DFT results

1. Al diffusion along the (21-31) twin boundary in hcp Ru: r²SCAN (remark: this method missed its lab check) ΔE for moving the solute from its most stable bulk Ru site to the segregation site (negative = downhill) -0.59 eV
2. P diffusion along the coincidence interface of Ru(0001) with O-terminated α-quartz SiO2(0001), surface cell ratio 13:4, misorientation 13.9°, ε1 = -0.9% and ε2 = -0.9% in SiO2: r²SCAN (remark: this method missed its lab check; an idealized interface) ΔE for moving the solute from its most stable bulk Ru site to the segregation site (negative = downhill) -2.22 eV
3. Ta diffusion along the coincidence interface of Ru(0001) with Ti-terminated TiN(111), matched at 16:13 surface cells, rotated by 13.9°, TiN strained by 0.3% and 0.3%: RPBE (remark: the same calculation in r2SCAN missed its lab check; an idealized interface) ΔE for moving the solute from its most stable bulk Ru site to the segregation site (negative = downhill) -0.16 eV
4. C diffusion along the coincidence interface of Ru(0001) with two sheets of graphene, lattice-matched at 13:16 surface cells with a 13.9° twist, mismatch strain of -1% and -1% taken up by graphene: r²SCAN+rVV10 (remark: the same calculation in r2SCAN missed its lab check; an idealized interface) ΔE for moving the solute from its most stable bulk Ru site to the segregation site (negative = downhill) -0.24 eV